## HfSeS (P-3m1)
r2SCAN results
calculated density: 6.42 g/cm³
energy relative to the most stable decomposition products: 7 meV atom⁻¹
atomization energy per atom: 5.64 eV per atom

## ZnGaAsTe (Pmn21)
r2SCAN+rVV10 results
calculated density: 5.57 g/cm³
energy relative to the most stable decomposition products: 35 meV atom⁻¹
atomization energy per atom: 3.02 eV per atom

## KZr6C4Te4 (P2/m)
r2SCAN+rVV10 results
calculated density: 6.05 g/cm³
energy relative to the most stable decomposition products: 90 meV atom⁻¹
atomization energy per atom: 6.17 eV per atom
electronic density of states at the Fermi level N(E_F): 0.38 per eV per atom

## PdHf2Te2 (palladium hafnium telluride) (I4/mmm)
PBEsol results
calculated density: 11.07 g/cm³
energy relative to the most stable decomposition products: 169 meV atom⁻¹
electronic density of states at the Fermi level N(E_F): 0.75 per eV per atom

## tetragonal WSi2 (I4/mmm)
r2SCAN results
calculated density: 9.90 g/cm³
atomization energy per atom: 6.08 eV per atom
electronic density of states at the Fermi level N(E_F): 0.064 per eV per atom
experiment: density 9.857 g/cm³ (tetragonal)

## GaAl12 intermetallic (P-1)
r2SCAN results
calculated density: 3.14 g/cm³
energy relative to the most stable decomposition products: 15 meV atom⁻¹
atomization energy per atom: 3.52 eV per atom
electronic density of states at the Fermi level N(E_F): 0.36 per eV per atom

## LaZnPO (P4/nmm)
r2SCAN+rVV10 results
calculated density: 5.84 g/cm³
energy relative to the most stable decomposition products: -113 meV atom⁻¹
atomization energy per atom: 5.19 eV per atom

## Mg2As2O7 (P21/c)
LDA results
calculated density: 4.27 g/cm³
experiment: Mg2As2O7 (thortveitite type, C2/m): density 3.982 g/cm³ (directly measured density)

## Mg2CdF6 (magnesium cadmium fluoride) (P-31m)
PBEsol results
calculated density: 4.14 g/cm³

## Ga7TcSi8O28 (P1)
r2SCAN results
calculated density: 4.34 g/cm³
energy relative to the most stable decomposition products: 129 meV atom⁻¹
atomization energy per atom: 5.68 eV per atom

## Er2Au (Pnma)
r2SCAN results
calculated density: 11.74 g/cm³
energy relative to the most stable decomposition products: -57 meV atom⁻¹
electronic density of states at the Fermi level N(E_F): 0.79 per eV per atom

## Ca2Fe2O5 (calcium iron oxide) (Pnma)
r2SCAN+U results
calculated density: 4.03 g/cm³
energy relative to the most stable decomposition products: -15 meV atom⁻¹
experiment: density 4.02 g/cm³ (single crystal, X-ray density, X-ray diffraction)

## Mg4Ni3Pt9 (Pm-3m)
r2SCAN results
calculated density: 14.48 g/cm³
energy relative to the most stable decomposition products: 79 meV atom⁻¹
atomization energy per atom: 4.98 eV per atom
electronic density of states at the Fermi level N(E_F): 0.71 per eV per atom

## Ba4ThHf3O12 (barium thorium hafnium oxide) (P4/mnc)
HSE06 results
calculated density: 8.09 g/cm³
energy relative to the most stable decomposition products: 52 meV atom⁻¹

## Ca3SiO5 (R3m)
r2SCAN results
calculated density: 3.31 g/cm³
energy relative to the most stable decomposition products: 130 meV atom⁻¹
atomization energy per atom: 5.96 eV per atom
experiment: density 3.22 g/cm³ (rhombohedral)

## cubic EuTiO3
r2SCAN results
calculated density: 6.94 g/cm³
energy relative to the most stable decomposition products: 15 meV atom⁻¹
atomization energy per atom: 6.53 eV per atom
experiment: density 6.952 g/cm³ (perovskite type, X-ray cell volume)

## Ta3NbNi2 intermetallic (Cmmm)
r2SCAN results
calculated density: 13.46 g/cm³
energy relative to the most stable decomposition products: 0 meV atom⁻¹
atomization energy per atom: 6.83 eV per atom
electronic density of states at the Fermi level N(E_F): 0.92 per eV per atom

## TaSe3 (tantalum selenide) (P21/m)
rev-vdW-DF2 results
calculated density: 8.11 g/cm³
energy relative to the most stable decomposition products: 36 meV atom⁻¹
electronic density of states at the Fermi level N(E_F): 0.26 per eV per atom

## TaMn6Si6 (P6/mmm)
r2SCAN results
calculated density: 6.87 g/cm³
energy relative to the most stable decomposition products: 40 meV atom⁻¹
atomization energy per atom: 4.61 eV per atom
electronic density of states at the Fermi level N(E_F): 0.31 per eV per atom

## Ba3PbZrS6 (barium lead zirconium sulfide) (R-3c)
r2SCAN results
calculated density: 4.86 g/cm³
energy relative to the most stable decomposition products: -24 meV atom⁻¹
atomization energy per atom: 4.95 eV per atom

## Ba3Si6O12N2 (P-3)
r2SCAN results
calculated density: 4.18 g/cm³
energy relative to the most stable decomposition products: -14 meV atom⁻¹
atomization energy per atom: 6.31 eV per atom

## Bi8W7Se6S20 (P3)
r2SCAN+rVV10 results
calculated density: 6.87 g/cm³
energy relative to the most stable decomposition products: 35 meV atom⁻¹
atomization energy per atom: 4.46 eV per atom

## Nb2O5 (niobium oxide) (C2/c)
r2SCAN results
calculated density: 4.52 g/cm³
energy relative to the most stable decomposition products: 16 meV atom⁻¹
atomization energy per atom: 6.74 eV per atom
experiment: Nb2O5 (phase not stated): density 4.47 g/cm³ (given as specific gravity), cohesive energy 6.79 eV per atom

## GaSCl (P-3m1)
optB86b-vdW results
calculated density: 3.20 g/cm³
energy relative to the most stable decomposition products: 12 meV atom⁻¹